| crystal | symmetry | functional | calculated minimum direct energy gap [eV] | ρ [g cm⁻³] | energy relative to competing phases [meV atom⁻¹] |
|---|---|---|---|---|---|
| Cs2F6Th | P-3m1, #164 | HSE06 | 8.57 | 4.99 | 52 |
| MgBe$_{2}$O$_{3}$ (magnesium beryllium oxide) | Cmc2$_{1}$ | r2SCAN0 | 8.59 | 3.12 | 60 |